Simulation summary

[r²SCAN+SOC] Cu-Sn compound CuSn4 (Ccce), (110)-oriented surface, 11.1 Å thick film: near-Fermi-level density of states (DOS, window half-width ≈ 0.2 eV) = 0.427 states/eV per atom
[LAK] Nb4Ta4C5P3 (Cm) (remark: doubtful: it includes the strain energy of another functional's geometry): alloy formation enthalpy from the Pmm2 parent compounds TaNbP2 and TaNbC2 = 196.9 meV/atom
[PBE0@PBE] Ge2NBr (Pmn21), sheet, 1 layer: theoretical Eg (direct) = 2.401 eV
[GGA-PBE] GeSnSiN4 (I212121) (remark: doubtful): directionally averaged hole effective mass (harmonic mean) = 1.792 m0
[GGA-PBE] Cs-Hg compound CsHg2 (Fd-3m), neutral Va_Cs center, 24-atom host supercell, Hg-rich regime: formation energy E_f = -0.4 eV
[SevenNet-0+D3(BJ) (machine-learned potential)] BaSrHfTiO6 (Pmmm): B0 = 171 GPa
[PW91] tetragonal Ba122(101) slab, 7.6 Å thick film (remark: doubtful): near-Fermi-level density of states (DOS, window half-width ≈ 0.2 eV) = 1.064 states/eV per atom
[GGA-PBE] NiIrCoRuSi8 (P2/m) (remark: doubtful: the cell and its end members may not have kept one structure): alloy formation enthalpy from the P2/m parent compounds RuCo2NiSi8 and RuIr2NiSi8 = -4.403 meV/atom
[GGA-PBE] ordered Hf0.5Zr0.5 (P-6m2), Mo_Zr center, substitution level 1/18: lattice parameter a = 3.205 angstrom, unit-cell parameter c = 5.098 angstrom, average bond length at the dopant site (12 nearest neighbors) = 3.124 angstrom, atomic volume change ΔΩ/Ω0 = -1.101 %
[GGA-PBEsol] Cd2SbTaAs4 (Pmm2), S substituting for As (next to 2 Cd and 2 Sb), 1 in 16 (remark: doubtful: the cells may differ in a second way, such as a distortion that only some of them made, so their differences needn't come from the stated change): average bond length at the dopant site (4 nearest neighbors) = 2.688 angstrom
[GW (G₀W₀@PBE)] ordered AlSb0.75As0.25 (P-43m): theoretical bandgap energy = 1.4 eV
[GGA-PBEsol] HfZrZn, (110) film, about 9 Å thick, with Cd for the outermost Zn: electron work function = 4.3 eV
[r2SCAN meta-GGA] LaSi2NbO8 (I-4m2), (100) surface, 10.3 Å film: ionization potential = 7.2 eV
[PBE0@PBE] ordered Si0.5Ge0.5(0001) slab (R-3m), film thickness: 19.4 Å, termination: H: electron affinity χ = 3.2 eV
[PBE+D3(BJ)] ordered In0.5Ga0.5Se (P-3m1), two-dimensional crystal, thickness 1 layer: formation energy = -0.4 eV per atom
[GGA-PBEsol] rock-salt sodium fluoride (Fm-3m): aggregate compressional wave velocity VP = 5.750 km/s, speed of sound (shear waves, polycrystal) = 3.386 km/s, elastic-constant Debye temperature TD = 482.8 K [experiment: longitudinal speed of sound 5.66 km/s (cubic, single crystal, 298 K), transverse speed of sound 3.34 km/s (rock salt, polycrystal), Debye temperature 492 K (NaCl structure, 298 K, from elastic constants)]
[GGA-PBEsol] tetragonal double perovskite GaSr2SbO6(100) slab, 5.5 Å thick film: ionization potential = 5.4 eV
[GGA-PBEsol] RePtS2Te2 (Imm2), (110) surface, 10.2 Å film: theoretical bandgap energy = 0.0 eV
[GGA-PBEsol] aluminum indium gallium antimonide (AlInGa2Sb4) (Cm): theoretical density = 5.275 g/cm^3, average nearest-neighbor distance = 2.671 angstrom, lattice parameter a = 14.47 angstrom, lattice constant b = 8.766 angstrom, unit-cell parameter c = 10.51 angstrom, β (conventional cell) = 133.5 deg
[SevenNet-l3i5 (machine-learned potential)] Ti3CN2(10-10) slab (P-3m1), 5.2 Å thick film: specific surface energy = 2.8 J/m^2
[r2SCAN meta-GGA] indium gallium aluminum antimonide (In3GaAlSb5) (R3m), Hf_In center (site 2 of 3), substitution level 1/12 (remark: doubtful: the moment doesn't fit the electron count, so bands are partly filled on this k-mesh): total spin moment per cell = 0.778 μ_B, max. atomic spin moment ms = 0.293 μ_B
[DFT-LDA] Ga2NP (P3m1), C_P center, substitution level 1/9: near-Fermi-level density of states (DOS, window half-width ≈ 0.4 eV) = 0.101 states/eV per atom
[CHGNet 0.3.0+D3(BJ) (machine-learned potential)] ordered In0.5Ga0.5S (P-3m1), two-dimensional crystal, thickness 1 layer: cleaving energy = 0.4 J/m^2
[PBE+D3(BJ)] Cd3ZnCl8 (C2/m): formation energy = -1.2 eV per atom
[GGA-PBEsol] AlPS4 (aluminum thiophosphate) (I-4), Ge_P center, Ge doping level: 20% (remark: doubtful: the moment doesn't fit the electron count, so bands are partly filled on this k-mesh): total spin moment per cell = 0.675 μ_B, max. atomic spin moment ms = 0.048 μ_B
[r2SCAN meta-GGA] ordered Ga0.2Al0.8As(100) slab (I-4), 13.5 Å thick film (remark: doubtful: it includes the strain energy of another functional's geometry): specific surface energy = 1.5 J/m^2
[HSEsol] ordered Sb2Se0.5Te2.5 (P2/m), two-dimensional crystal, thickness 1 layer: electron affinity χ = 4.4 eV
[GGA-PBEsol] Pt-Ni compound Pt2Ni3 (C2/m), (100)-oriented surface, 11.2 Å thick film: net spin moment = 0.6 μB/atom
[r²SCAN+rVV10] chalcopyrite LiInTe2 (I-42d), Ni substituting for Li, 1 in 8: total spin moment per cell = 1 μ_B, max. atomic spin moment ms = 0.826 μ_B
[SevenNet-0 (machine-learned potential)] lutetium nickel arsenide (LuNi4As2) (P42/mnm), (001)-oriented surface, 9.3 Å thick film: specific surface energy = 1.4 J/m^2
[DFT-LDA] BaSi2 (barium disilicide), (11-20) surface slab, ≈10 Å thick, Ba → La substitution at the outermost Ba sites: average nearest-neighbor distance = 2.684 angstrom, geometric thickness (center to center of the outermost atoms) = 8.284 angstrom, distance from a substituted site to the nearest host atom in the film = 3.312 angstrom
[r2SCAN meta-GGA] HfNbSeSTe2, sheet: electron work function = 4.8 eV